| Crystal | Symmetry | Case | Method | Remark | Result |
|---|---|---|---|---|---|
| As2Li2Sr | I4/mmm | - | HSEsol | - | calculated band gap 0.16 eV |
| Cl4F5Gd6N3 | P-4m2 | - | r2SCAN meta-GGA | - | largest atomic moment 6.86 μB; magnetisation 0.00 T; lead of parallel spins over the best other order -2 meV per magnetic atom |
| K3SrCo4O8 | P-4 | - | r²SCAN+U | - | density 4.07 g/cm³ |
| MnPdSi2Th | P42/mmc | - | r2SCAN meta-GGA | the magnetic order is undecided | net magnetic moment 0.00 μB/atom |
| Pd2RuZr6 | I4/mcm | - | r2SCAN meta-GGA | - | formation energy -0.43 eV/atom |
| EuGeSi | P-3m1 | - | r2SCAN meta-GGA | - | bulk modulus 60 GPa |
| MnNaO4V | Cmcm | - | DFT (PBE) | - | density 3.61 g/cm³; energy above competing phases 6 meV/atom; cohesive energy 5.33 eV/atom |
| Be2FeO8P2 | P-4 | - | r²SCAN+U | - | formation energy -2.54 eV/atom |
| Cr5Rb6S8 | I4mm | element: Cr | r²SCAN+U+V | - | mean U by linear response in r2SCAN 5.70 eV; mean V to the ligands by linear response in r2SCAN 0.19 eV |
| TlLu(PO4)2 | C2/m | compare: mixture | LDA against the same mixture | - | energy in LDA above the mixture of its competing phases 58 meV per atom |
| CrIr3 | Pm-3m | - | DFT (PBE) | - | shear modulus 217 GPa; Young's modulus 528 GPa |
| LiAuF4 | C2/c | - | r2SCAN meta-GGA | - | formation energy -1.89 eV/atom |